First-principles data

Y3Au2Al3 (P31m, No. 157), Pd_Au defect, site fraction 1/6; LDA (remark: doubtful: it includes the strain energy of another functional's geometry); ΔE_sub: -0.15 eV
Hf3NbN4 (R-3m), Ta substituting for Nb, 1 in 4; SevenNet-0 (machine-learned potential); ΔE_sub: 0.09 eV
PdRhSe3 (R-3, No. 148), Sc_Rh defect, site fraction 1/6; WC (remark: doubtful: it includes the strain energy of another functional's geometry); ΔE_sub: -2.58 eV
RbGaPH (P3m1, No. 156), Ba_Rb defect, site fraction 1/9; r²SCAN+SOC; ΔE_sub: 0.14 eV
Sc12ZnIn3 (P4/mmm, No. 123), Pb_In defect (site 2 of 2), site fraction 1/6; optB88-vdW (remark: doubtful: it includes the strain energy of another functional's geometry); ΔE_sub: 0.00 eV
pyrochlore Lu2Ir2O7, N_O defect (next to 4 Lu), site fraction 1/28; r2SCAN; ΔE_sub: 5.01 eV
hcp Fe, Ga_Fe defect, site fraction 1/36; SevenNet-l3i5 (machine-learned potential) (remark: doubtful: it relaxed to a cell whose proportions differ from the given one's by over 8%); ΔE_sub: -0.80 eV
β-K2SO4-type Ba2SiO4, Ge_Si defect, site fraction 1/4; SevenNet-l3i5 (machine-learned potential); ΔE_sub: 3.61 eV
SrPd3Si (C2/m, No. 12), Ag_Pd defect (12-fold site), site fraction 1/18; HSE06; ΔE_sub: 1.20 eV
CsGaSe2 (C2/c, No. 15), Si_Ga defect, site fraction 1/8; WC (remark: doubtful: it includes the strain energy of another functional's geometry); ΔE_sub: 1.70 eV
RbKPdBr4 (Pmmm, No. 47), Ba_Rb defect, site fraction 1/8; PBEsol; ΔE_sub: -1.98 eV
MgIrCoAl (F-43m, No. 216), Rh_Co defect, site fraction 1/8; optB86b-vdW (remark: doubtful: it includes the strain energy of another functional's geometry); ΔE_sub: -1.12 eV